{"compound": "CoNi5(100)", "space_group": "Cmmm", "system": "10.4-Å-thick slab", "method": "optB88-vdW", "remark": "doubtful: it includes the strain energy of another functional's geometry", "surface energy [J/m2]": 2.8}
{"compound": "SrMgAlSi3", "space_group": "P3m1", "method": "DFT-PBEsol", "volume [Å³/atom]": 20}
{"compound": "BaAu4As2(100)", "space_group": "C2/m", "system": "8.0-Å-thick slab", "method": "r2SCAN+D3(BJ)-ATM+SOC", "density of states within about 0.2 eV of the Fermi level [states/eV per atom]": 0.197}
{"compound": "NaBiF6", "space_group": "R-3", "system": "Li substituting for Na, 1 in 4", "method": "PET-OMat-S (machine-learned potential)", "substitution energy [eV]": 0.1}
{"compound": "chalcopyrite CdGeAs2", "system": "Sr_Cd defect, 1 of 8 replaced", "method": "optB86b-vdW", "remark": "doubtful: it includes the strain energy of another functional's geometry", "substitution energy [eV]": -0.7}
{"compound": "CoNi2Al2", "system": "(10-11) slab, ~9 Å thick, indexed on the ordered crystal's axes, outermost Al replaced by In", "method": "DFT-PBEsol", "density of states within about 0.2 eV of the Fermi level [states/eV per atom]": 0.967}
{"compound": "Mg3Nb2O8", "space_group": "C2/m", "system": "Cl_O defect (next to 1 Nb), 1 of 16 replaced", "method": "hybrid DFT (HSE06)", "calculated widest gap near the Fermi level [eV]": 4.135, "calculated gap between filled and empty levels [eV]": 0.690, "net spin moment of the cell [μB]": 1}
{"compound": "ScBiS3(100)", "space_group": "P21/m", "system": "18.3-Å-thick slab", "method": "hybrid DFT (HSE06)", "surface energy [J/m2]": 0.6}
{"compound": "Ti2NbAl9", "space_group": "Immm", "system": "V_Ti^0 defect, 36-atom supercell, elemental reference states", "method": "DFT-PBEsol", "formation energy [eV]": 2.5}
{"compound": "KNa2P(100)", "space_group": "Pmmn", "system": "14.7-Å-thick slab", "method": "r2SCAN+rVV10", "electron affinity [eV]": 2.8}
{"compound": "CoPt2Pd", "space_group": "P4/mmm", "system": "Au substituting for Pd, 1 in 8", "method": "DFT-PBEsol", "remark": "doubtful", "net spin moment of the cell [μB]": 23.21}
{"compound": "D019 Co3Pt(0001)", "space_group": "P63/mmc", "system": "8.2-Å-thick slab", "method": "DFT-PBEsol", "remark": "doubtful", "density of states within about 0.2 eV of the Fermi level [states/eV per atom]": 0.850, "spin polarisation near the Fermi level [%]": -62.26}